Computed values

At the HSE06 level, near-interfacial V_O defect with one N atom added, a-Al2O3 on a-InGa3Zn2O8 (2.6 Å into the amorphous InGa3Zn2O8 from interface 1) (remark: one site in one model; this method missed its lab check) shows an isotropic 14N hyperfine parameter at the most spin-polarized atom in charge state +2 of 40.0 MHz.
According to HSE06, near-interfacial V_O defect with one N atom added, a-Al2O3 on a-InGaZnO4 (2.0 Å into the amorphous Al2O3 from interface 1) (remark: one site in one model; this method missed its lab check) has an isotropic 14N hyperfine parameter at the most spin-polarized atom in charge state +2 of 28.3 MHz.
At the HSE06 level, an O vacancy with added N near the interface of amorphous SiO2 on amorphous InGaZnO4 (model 2) (0.5 Å into the amorphous InGaZnO4 from interface 2) (remark: one site in one model; this method missed its lab check) shows an isotropic 14N hyperfine parameter at the most spin-polarized atom in charge state +2 of 43.5 MHz.
At the HSE06 level, an O vacancy with added NH near the interface of amorphous Al2O3 on amorphous InGaZn4O7 (0.2 Å into the amorphous Al2O3 from interface 1) (remark: one site in one model; the passivant doesn't stay bonded at the defect; this method missed its lab check) shows an isotropic 14N hyperfine parameter at the most spin-polarized atom in charge state -1 of 20.2 MHz.